Computed values

With HSE, we obtain for SrMnNiGe₂ in F222, orthorhombic (F222 atomic arrangement) a calculated band gap of 0.00 eV.
With LDA, we obtain for Ti₂Mn₂Ni₂GaAl in P4̄m2, tetragonal a C44 of 106.0 GPa, a Poisson's ratio (Voigt–Reuss–Hill average) of 0.296, a polycrystalline longitudinal elastic wave velocity vl of 6.759 km/s, a polycrystalline transverse sound velocity of 3.640 km/s and a Debye temperature derived from elastic moduli of 530.8 K.
With r²SCAN, we obtain for ordered Hg₀.₄Zn₀.₆S in R3m, rhombohedral a ΔEf of -0.63 eV per atom.
Calculations on Sn2ZrSe5Te in P3m1 with rev-vdW-DF2 yield a ΔEf of -0.62 eV per atom.